DFT results

crystal, symmetry, functional, result
tetragonal Ti3Fe2Ni, P4/mmm, r²SCAN, mean interband ε2 from 800 to 2500 nm 27
rhombohedral Zr4C2S, R-3m, r²SCAN, states at the Fermi level 0.37 per eV per atom
rhombohedral Ag3Zr3S8, R-3m, r²SCAN, resistivity times mean free path along worst axis 54.4 ×10⁻¹⁶ Ω m²
triclinic Li4Co3MnO8, P-1, r²SCAN+U, volume 8 Å³ per atom